Simulation summary

When Ba₂VN₃ (space group Cmce) is calculated with r²SCAN, the stiffness matrix element C11 is 166 GPa, the stiffness matrix element C12 is 40.2 GPa, the stiffness matrix element C13 is 45.1 GPa, the stiffness matrix element C22 is 126 GPa, the stiffness matrix element C23 is 54.8 GPa and the stiffness matrix element C33 is 156 GPa.

We ran r²SCAN on Sr₄Ag₃Sn (space group Pmm2) and found that its stiffness matrix element C11 is 38.8 GPa, its stiffness matrix element C12 is 24.5 GPa, its stiffness matrix element C13 is 21.9 GPa, its stiffness matrix element C22 is 57.2 GPa, its stiffness matrix element C23 is 21.4 GPa and its stiffness matrix element C33 is 47.8 GPa.

We ran r²SCAN+rVV10 on K2NaInCl6 (space group P21/c) and found that its K 3p orbital occupancy per atom is 6.0, its DOS-weighted average of E − E_VBM over occupied K 3p states is -10.84 eV, its In 5s orbital occupancy per atom is 0.8, its DOS-weighted average of E − E_VBM over occupied In 5s states is -5.66 eV, its In 5p orbital occupancy per atom is 1.4 and its Cl 3p orbital occupancy per atom is 5.6.

When TiMn2P12 (space group C2/c) is calculated with r²SCAN, the average QTAIM charge of Ti is 1.57 e, the average QTAIM charge of Mn is 0.58 e and the average QTAIM charge of P is -0.23 e.

We ran r²SCAN on HfPt5Sb (space group P4/mmm) and found that its Sb quadrupolar coupling constant CQ (absolute value) is 16.0 MHz and its max. NQR freq. (Sb) is 4.81 MHz.

We ran r²SCAN on La₂PdAu₃ (space group Pmm2) and found that its width of the energy range where the principal components of Re ε differ in sign is 0.00 eV and its ⟨ε2^inter⟩ (800–2500 nm) is 27.

When SrAu₆In₄ (space group P6̄) is calculated with r²SCAN, the compression modulus is 74 GPa.

When RbPd₂S₃ (space group R3̄m) is calculated with r²SCAN, the energy above hull (E_hull) is 0.0 meV/atom, the crystal binding energy relative to isolated atoms is 3.70 eV per atom and the calculated density is 4.54 g cm⁻³.

When SrBiPtO₆ (space group P312) is calculated with r²SCAN, the compression modulus is 93 GPa.

We ran r²SCAN on CaRh₃ (space group C2/m) and found that its unscreened free-electron (Drude) plasma energy is 3.18 eV, its unscreened plasma energy (minimum over polarisation directions) is 2.16 eV, its position of the lowest plasmon resonance is 9.85 eV, its plasmonic figure of merit −ε′/ε″ at 633 nm is 0.55, its absorptance averaged over the solar spectrum in the opaque limit is 30 % and its visible light transmittance of a 10 nm film is 18 %.

When HfTiSi₂ (space group Pmn2₁) is calculated with r²SCAN, the Ti quadrupolar coupling constant CQ (absolute value) is 6.74 MHz and the max. NQR freq. (Ti) is 1.44 MHz.

We ran r²SCAN on NbCoRuGa (space group F4̄3m) and found that its real relative permittivity (n² − k²) at 633 nm is 18 and its imaginary part of the dielectric function at 633 nm is 17.